Task: estimate the PBEsol result for In3GaS4 (#6).
Answer: density 5.062 g/cm³, mean distance to the nearest neighbour 2.455 Å, lattice constant b 3.861 Å, lattice constant c 10.43 Å, β of the conventional cell 90.33 ° and mean distance from In to its 4 nearest neighbours 2.591 Å

Q: What does r²SCAN give for Ru2CuAl (#123)?
A: The density is 9.436 g/cm³, the mean distance to the nearest neighbour is 2.558 Å, the lattice constant a is 4.154 Å, the lattice constant c is 2.985 Å and the mean distance from the Ru site to its 12 nearest neighbours is 2.684 Å.

Q: What does PBEsol give for MgCeSn (#139) (+3% equibiaxial strain in (100)) (remark: without LO-TO splitting)?
A: The top optical phonon is 235 cm⁻¹.

Q: What does r2SCAN+SOC give for Cd2InN (#166) (at the lattice parameters of Mg2InN)?
A: The density of states within about 0.2 eV of the Fermi level is 0.380 states/eV per atom and the mean Fermi velocity is 4.692 10⁵ m/s.